compound	system	method	remark	mean cation–O bond length for 2-coordinate O on the lower-vacuum-level side [Å]	average Bader charge Q$_B$ of oxygen with 2 neighbouring cations at the face where the vacuum level is lower [e]	mean cation–O bond length for 3-coordinate O on the lower-vacuum-level side [Å]	average Bader charge Q$_B$ of oxygen with 3 neighbouring cations at the face where the vacuum level is lower [e]	mean cation–O bond length for 4-coordinate O on the lower-vacuum-level side [Å]	average Bader charge Q$_B$ of oxygen with 4 neighbouring cations at the face where the vacuum level is lower [e]
vacuum-separated Hf$_{0.5}$Zr$_{0.5}$O$_2$ (001) slab containing 4 cation layers and constructed from the monoclinic structure (space group P21/c)	Hf and Zr in alternate planes, bare	r2SCAN+rVV10	not checked against measurements	2.03	-1.27	2.06	-1.29	2.25	-1.36